First-principles data

1. K4OBr2 (space group I4/mmm), electrons: HSE06 + SOC thermopower at 900 K for a doping level of 1e+18 cm⁻³ -526 μV K⁻¹, thermopower at 900 K for a doping level of 1e+19 cm⁻³ -330 μV K⁻¹, thermopower at 900 K for a doping level of 1e+20 cm⁻³ -150 μV K⁻¹
2. Y3NbO7 (space group P-1), electrons: HSE06 + SOC thermopower at 900 K for a doping level of 1e+18 cm⁻³ -754 μV K⁻¹, thermopower at 900 K for a doping level of 1e+19 cm⁻³ -556 μV K⁻¹, thermopower at 900 K for a doping level of 1e+20 cm⁻³ -358 μV K⁻¹, thermopower at 900 K for a doping level of 1e+21 cm⁻³ -168 μV K⁻¹